Computed values

## Ga3 Rh1 Sr1 in #107, neutral gallium vacancy (5-fold site), calculated in a cell of 25 atoms
DFT-LDA results
DOS within ~0.4 eV of E_F: 0.544 states/eV per atom

## Ga1 Ge1 La1 Zn2 in #67
DFT (r2SCAN) results
DOS within ~0.4 eV of E_F: 0.206 states/eV per atom

## Pt2 S1 Se1 Te2 in #164
MS1 results
DOS within ~0.4 eV of E_F: 0.396 states/eV per atom

## HfGa2-type TiAl₂, aluminum-site palladium (next to 8 Al and 4 Ti), Pd doping level: 6.25%
hybrid DFT (HSE06) results
DOS within ~0.4 eV of E_F: 0.333 states/eV per atom

## Ca1 In1 Mg1 in #62, neutral calcium antisite on the magnesium site, calculated in a cell of 24 atoms
DFT (PBEsol) results
DOS within ~0.4 eV of E_F: 0.648 states/eV per atom

## In2 Pt2 Sr1 in #2, indium-site aluminum (4-fold site), substitution level 1/12
DFT (PBEsol) results
DOS within ~0.4 eV of E_F: 0.477 states/eV per atom

## Mo1 S4 Ti1 in #187
GFN1-xTB (tight binding) results
remark: doubtful: it relaxed to a cell whose proportions differ from the given one's by over 8%
DOS within ~0.4 eV of E_F: 0.465 states/eV per atom
Voigt–Reuss–Hill shear modulus: 18.25 GPa
VRH Young's modulus: 49.25 GPa
elastic modulus C11: 138.6 GPa
elastic modulus C12: 49.43 GPa
elastic modulus C13: 15.42 GPa

## Mg2YCu2Ge2 in R-3m, As substituting for Ge, 1 in 14
r2SCAN+rVV10+SOC results
DOS within ~0.4 eV of E_F: 0.202 states/eV per atom

## Zr8N7 in C2/m, S substituting for N (site 4 of 4), 1 in 14
DFT-LDA results
DOS within ~0.4 eV of E_F: 0.380 states/eV per atom

## Pt2CuGa in P4/mmm, neutral Ga vacancy, 32-atom cell
r2SCAN+SOC results
DOS within ~0.4 eV of E_F: 0.346 states/eV per atom

## C4 N6 Nb2 Sn1 Zr7 in #8, two widely spaced dopants
SG4 results
DOS within ~0.4 eV of E_F: 0.292 states/eV per atom

## Hf2PdNi3Al2 in P3m1, neutral Ni-on-Al antisite (next to 6 Ni), 32-atom cell
DFT (PBEsol) results
DOS within ~0.4 eV of E_F: 0.593 states/eV per atom